First-principles data

Q: What does r2SCAN give for AlGa6YN8 (P-42m)?
A: The average electron effective mass is 0.21 m₀.